First-principles data

1. (NH4)3KCu2Cl8·4H2O (P-4): r2SCAN+rVV10 n-type DOS effective mass 15 m_e, effective DOS Nc (T = 300 K) 1.5e+21 cm⁻³, splitting between the lowest CB and the next like-spin CB 0.00 eV, opposite-spin CB edge relative to the overall CB minimum 3.33 eV, effective mass of holes 2.6 m_e, hole DOS effective mass 1.5 m_e
2. Ba2CeNpS6 (P21/c): r2SCAN+rVV10 n-type DOS effective mass 26 m_e, effective DOS Nc (T = 300 K) 3.4e+21 cm⁻³, splitting between the lowest CB and the next like-spin CB 0.00 eV, opposite-spin CB edge relative to the overall CB minimum 0.03 eV, effective mass of holes 2.6 m_e, hole DOS effective mass 1.7 m_e
3. tetragonal sodium tetrathiophosphate: r²SCAN n-type DOS effective mass 0.63 m_e, effective DOS Nc (T = 300 K) 1.3e+19 cm⁻³, E_CB2 − E_CB1 0.98 eV, effective mass of holes 1.4 m_e, hole DOS effective mass 2.3 m_e, effective valence band density of states (300 K) 8.6e+19 cm⁻³
4. GeI8Li6 (Fm-3m): r2SCAN+rVV10 n-type DOS effective mass 1.1 m_e, effective DOS Nc (T = 300 K) 2.9e+19 cm⁻³, E_CB2 − E_CB1 0.92 eV, effective mass of holes 1.4 m_e, hole DOS effective mass 5.0 m_e, effective valence band density of states (300 K) 2.8e+20 cm⁻³
5. Be4P3Rb (P4/mmm): r²SCAN n-type DOS effective mass 0.41 m_e, effective DOS Nc (T = 300 K) 6.7e+18 cm⁻³, E_CB2 − E_CB1 1.22 eV, effective mass of holes 0.42 m_e, hole DOS effective mass 1.8 m_e, effective valence band density of states (300 K) 6.3e+19 cm⁻³
6. La2O6PtZn (R-3): r²SCAN n-type DOS effective mass 2.5 m_e, effective DOS Nc (T = 300 K) 1e+20 cm⁻³, E_CB2 − E_CB1 1.17 eV, effective mass of holes 2.2 m_e, hole DOS effective mass 4.4 m_e, effective valence band density of states (300 K) 2.3e+20 cm⁻³
7. ordered Mg0.5Hg0.5Te (C2/c): r2SCAN+rVV10 n-type DOS effective mass 1.2 m_e, effective DOS Nc (T = 300 K) 3.2e+19 cm⁻³, E_CB2 − E_CB1 0.04 eV, effective mass of holes 0.71 m_e, hole DOS effective mass 1.5 m_e, effective valence band density of states (300 K) 4.5e+19 cm⁻³
8. Co3H2K2O10V2 (C2/m): r2SCAN+U n-type DOS effective mass 16 m_e, effective DOS Nc (T = 300 K) 1.6e+21 cm⁻³, splitting between the lowest CB and the next like-spin CB 0.00 eV, effective mass of holes 16 m_e, hole DOS effective mass 10 m_e, effective valence band density of states (300 K) 8.1e+20 cm⁻³